- Si: silicon with 1 As, 2 N and 1 H added, in charge state +1, structure a555d3: PBEsol energy from the start -0.92 eV